First-principles data

## gas-phase reaction Hf(NMe2)(OiPr)3 → Hf(NMe2)(OiPr)2 + OiPr
a collision-limit estimate on PBE0-D3(BJ) results
remark: not checked against measurements
log10 of the upper-bound first-order rate constant (s⁻¹) in the high-pressure limit at 200 °C: -32.9
log10 of the upper-bound first-order rate constant (s⁻¹) in the high-pressure limit at 300 °C: -23.6
log10 of the upper-bound first-order rate constant (s⁻¹) in the high-pressure limit at 400 °C: -17.1

## hexagonal GaV2C in P6_3/mmc
r2SCAN results
remark: not checked against measurements
(ρ₀λ)_a, constant mean free path: 9.89 ×10⁻¹⁶ Ω m²
product of bulk resistivity and electron mean free path for current along c, with constant mean free path: 19.2 ×10⁻¹⁶ Ω m²
orientation-averaged ρ₀λ figure of merit in the constant-mean-free-path approximation: 11.8 ×10⁻¹⁶ Ω m²

## cubic TiF2 in Fm-3m
RPBE//rev-vdW-DF2 results
remark: not checked against measurements; open d shells are described poorly without a U
enthalpy of formation at 298 K from solid Ti and F2 gas at 1 bar (harmonic approximation): -2.581 eV per atom

## gas-phase reaction WOF4 + HI → WOF3I + HF
PBE0-D3(BJ)//ωB97X-D3(BJ) results
remark: the same calculation in ωB97M-V missed its lab check on activation energies
enthalpy barrier at 298 K with respect to the free reactants on the singlet potential energy surface: 50.5 kJ/mol

## cubic CoSi in P2_13, Cu atom occupying a Co lattice site
r2SCAN results
remark: not checked against measurements
defect formation energy relative to the lowest-energy Cu site at the Co-rich limit where a native defect becomes spontaneous: 1.32 eV
defect formation energy relative to the lowest-energy Cu site at the Si-rich limit where a native defect becomes spontaneous: 0.00 eV
formation energy relative to the most stable Cu site, at the midpoint of the chemical potential range: 0.00 eV

## SiCl2I2 adsorbed on Si-terminated ZrSi2(021) (axes c < a < b)
optB88-vdW//rev-vdW-DF2 results
remark: the same calculation in rev-vdW-DF2 missed its lab check on binding energies
ΔG of adsorption at 200 °C and a pressure of 10 Pa, harmonic adsorbate model: 0.46 eV
ΔG of adsorption at 300 °C and a pressure of 10 Pa, harmonic adsorbate model: 0.71 eV
ΔG of adsorption at 400 °C and a pressure of 10 Pa, harmonic adsorbate model: 0.95 eV

## α-GaN, nitrogen–gallium divacancy, charge +3, spin 3/2, about Cs symmetry, nucleus: N with 4 Ga at 1.93 to 1.96 Å, 2.99 Å from the atom with the most spin, mean of 2 alike
PBEsol on HSE06 geometries results
remark: a state with opposed spins is lower; the ground state is unsure
a_iso(¹⁴N): 1.10 MHz
dipolar hyperfine coupling T of ¹⁴N (A∥ = A_iso + 2T): 0.86 MHz
quadrupolar coupling constant CQ for nitrogen-14: 0.26 MHz
net spin within the atom's Voronoi cell: 0.052 electrons

## TS of the protolysis BF3(g) + HCl(g) → BClF2(g) + HF(g), singlet path
ωB97X-D3(BJ) results
absolute value of the imaginary frequency: 934 cm^-1
Hirshfeld charge of the first reactant fragment: -0.11 e

## an antiparallel bilayer of MoSe2 on WSe2 in AbA BaB stacking, sites lettered from the bottom, anions in capitals, strained to a common lattice, doped by two symmetric gates, carriers at 300 K, atoms held fixed
LDA results
remark: not checked against measurements
fraction of carriers in layer 1 from the bottom at a hole density of 3×10¹³ cm⁻²: 0.54
fraction of carriers in layer 2 from the bottom at a hole density of 3×10¹³ cm⁻²: 0.46
fraction of carriers in layer 1 from the bottom at a hole density of 1×10¹³ cm⁻²: 0.54
fraction of carriers in layer 2 from the bottom at a hole density of 1×10¹³ cm⁻²: 0.46
fraction of carriers in layer 1 from the bottom at a hole density of 0.3×10¹³ cm⁻²: 0.54
fraction of carriers in layer 2 from the bottom at a hole density of 0.3×10¹³ cm⁻²: 0.46

## nitrogen substituting for oxygen in amorphous indium gallium zinc oxide (In:Ga:Zn = 2:2:1), mean over 4 sites with 1 In + 2 Ga around the defect's anion, Fermi level at the conduction band minimum, against ½N2 and ½O2
HSE06 results
remark: a learned potential made the glass; not checked against measurements, and a related check on crystals missed; a single hole may be bound too weakly
charged-state formation energy (q = 0): 4.71 eV

## amorphous WO3 with 4.1 OH per nm² (a model of tungsten's native oxide), carrying the product of O-H* + MoO2Cl2 → O-MoO2Cl* + HCl, H2 adsorbed, 1.46 nm² cell
transition-state theory on r²SCAN+rVV10 results
remark: not checked against measurements; one patch of a glass that a learned potential made; the precursor's own reaction is doubtful
log10 of the prefactor of molecular desorption in s⁻¹ at 250 °C: 11.8
lg(k_des/s⁻¹), molecular desorption, T = 150 °C: 12.5
lg(k_des/s⁻¹), molecular desorption, T = 250 °C: 12.4
lg(k_des/s⁻¹), molecular desorption, T = 350 °C: 12.3
lg(k_des/s⁻¹), molecular desorption, T = 450 °C: 12.2

## SiCl4 adsorbate on a clean InAs(110) substrate, coverage 0.64 per nm², intact
r²SCAN+rVV10 results
remark: this method missed its lab check; at best metastable, as a reacted form is lower in r2SCAN+rVV10
energy of adsorption, negative when adsorption is favorable: -0.49 eV

## NiAs-type BiPt, r2SCAN structure
r²SCAN + Boltzmann transport with a constant relaxation time results
remark: this method missed its lab check on Hall coefficients for a constant mean free path
295 K ordinary Hall coeff. (low field, B along a, − for electrons, + for holes): -0.846 ×10⁻¹⁰ m³/C
RH (ordinary, B → 0, B ∥ c, T = 295 K, negative if electron-like): -1.01 ×10⁻¹⁰ m³/C
direction-averaged ordinary low-field Hall coefficient RH at 295 K (negative for electrons): -0.899 ×10⁻¹⁰ m³/C

## gas-phase dissociation GeF4(PMe3)⁻ (in loosely held pieces) → GeF3(PMe3)⁻ (as loosely held pieces) + F
ωB97M-V//ωB97X-D3(BJ) results
remark: not checked against measurements
energy of dissociation at 0 K: 2.82 eV

## amorphous In-Ga-Zn oxide (In:Ga:Zn = 2:1:1), O atom (bonded to 1 In and 3 Ga at 2.00 to 2.14 Å), defect-free, quenched sample 4
HSE06 on r²SCAN geometries results
remark: such values missed their lab check; a learned potential made the glass
nuclear quadrupole coupling constant C_Q of ¹⁷O: 2.20 MHz

## sphalerite-structure GaN:(Ca,Zr) with 4.17 at.% Ca and 4.17 at.% Zr relative to all cations, stress-free, one quasi-random Ga44Ca2Zr2N48 cell
r²SCAN+rVV10 results
mean net Bader charge of Ga: 1.64 e
mean net Bader charge of Zr: 2.29 e
mean net Bader charge of Ca: 1.43 e
mean net Bader charge of N: -1.66 e